## HgAu2GeTe2S2 (C2)
HSE06 results
theoretical Eg^dir: 0.517 eV

## Cr3C2 (Cmcm), +1% biaxial strain in the (001) plane
HSE06 results
N(E) within ~0.2 eV of EF: 0.410 states/eV per atom
energy difference ΔE with respect to the unstrained lattice: 3.548 meV atom⁻¹
mean biaxial stress (tension positive): 6.328 GPa

## Pt2HfNbTe8 (C2/m)
HSEsol results
N(E) within ~0.4 eV of EF: 0.334 states/eV per atom

## NiCaF6 (R-3), biaxially strained by +1.2% in the (11-20) plane
PBEsol+U results
volume: 12.5 A^3/atom